TiW (Pm-3m) / TM / calculated energy band gap 0.0 eV
LaFI2, sheet, two layers, turned 180°, I over La / TASK / calculated energy band gap 3.8 eV
Hf3 Ir2 Ru4 Zr3 (P4/mmm), 1 + 1 superlattice / optB88-vdW / calculated energy band gap 0.0 eV
dialuminum tritelluride (I41md) / HSE06 / calculated energy band gap 2.5 eV [measured: Al2Te3 (phase not stated): band gap = 2.4 eV]
Al2 Ca1 Pd4 Sr1 (P21/m), 2 + 2 superlattice / r²SCAN / calculated energy band gap 0.0 eV
As1 H1 In1 Rb1 (P63mc) / rSCAN / calculated energy band gap 1.1 eV
Al2 As1 Ga1 In1 P1 Sb2 (P1), 2 + 2 superlattice / HSE06 / calculated energy band gap 1.6 eV
C3 Hf2 Y1 (P-3m1) / HSE06 / calculated energy band gap 0.0 eV
CdHgTe2 (P3m1), 1 + 1 superlattice / HSE06 / calculated energy band gap 0.6 eV
Cd1 Mg1 Mo6 (P-4m2), 2 + 2 superlattice / OFR2 / calculated energy band gap 0.0 eV
MgZnSe2 (P-421m), 2 + 2 superlattice / GGA-PBEsol / calculated energy band gap 1.9 eV
TiTcPdAl (F-43m) / mBEEF / calculated energy band gap 0.0 eV
nickel monotelluride, ultrathin sheet, two layers, turned 180°, Te over a deeper Te / r2SCAN+D3(BJ) / calculated energy band gap 0.0 eV
Ba2 O1 Te1 (P4/nmm) / GGA-PBEsol / calculated energy band gap 1.7 eV [measured: optical gap = 3.0 eV (approximate value)]
C1 Ge3 Si1 (Imm2) / GFN1-xTB (tight binding) / calculated energy band gap 0.0 eV
Br2 Cl2 Li2 Mn1 (Cmmm), 1 + 1 superlattice / HSE06 / calculated energy band gap 4.5 eV
Al1 Au1 (P21/m) / r²SCAN / calculated energy band gap 0.0 eV [measured: band gap = 0 eV (monoclinic B31, metallic, no gap)]
Co2 Mn1 Mo1 Ni4 (P4/mmm), 1 + 1 superlattice / WC / calculated energy band gap 0.0 eV
As1 Ba1 Cu1 (Cmcm) / HSE06 / calculated energy band gap 0.4 eV
Hf3Zr3PtPd (R3), 1 + 1 superlattice / r2SCAN-L / calculated energy band gap 0.0 eV
Co1 Fe1 Pt6 (Fm-3m), 1 + 1 superlattice / WC / calculated energy band gap 0.0 eV
InGaNAs (P3m1) / rSCAN / calculated energy band gap 0.0 eV
Bi1 Nb1 Ti1 (P4/nmm) / HSE06 / calculated energy band gap 0.0 eV
N2 Nb1 Sc1 (P63/mmc) / PBEsol+DMFT / calculated energy band gap 0.0 eV
Ir1 S1 Sn1 (P21/c) / evGW@r2SCAN / calculated energy band gap 1.2 eV
AlSe (I4/mmm) / GGA-PBEsol (remark: doubtful: the gap is so narrow that the bands may be crossed or inverted) / calculated energy band gap 0.1 eV
Cd3 Co2 Mg4 Zn3 (R-3m), 1 + 1 superlattice / GGA-PBEsol / calculated energy band gap 0.0 eV
wurtzite magnesium monosulfide / HSE06 / calculated energy band gap 4.5 eV
N2 Nb1 Ta1 (Pmm2), 1 + 1 superlattice / SCAN+rVV10 / calculated energy band gap 0.0 eV
Y2CS (R3m) / optB88-vdW / calculated energy band gap 0.4 eV
Ba2 Co1 Ge1 (R3m) / HSE06 / calculated energy band gap 0.0 eV
Ba1 Hg1 Sn1 Sr1 (P4/mmm), 1 + 1 superlattice / HSE06 / calculated energy band gap 0.0 eV